WCrCN (I-4m2), at 4 GPa / DFT-PBE / theoretical VBM–CBM gap 0.00 eV
Pb2TiNbO6 (P4/mmm) / DFT-r2SCAN / crystal density 8.429 g/cc / mean nearest-neighbour distance 2.142 angstrom / unit-cell parameter a 4.003 angstrom / length of lattice vector c 8.003 angstrom / average Nb-site bond length (6 nearest neighbors) 2.007 angstrom
SiSn (Pmma) / GFN1-xTB (tight binding) (remark: without LO-TO splitting) / ω_max(Γ) 465 cm⁻¹
Na2HgI4 (I-4) / DFT-r2SCAN / cell volume per atom 43.9 Å3/atom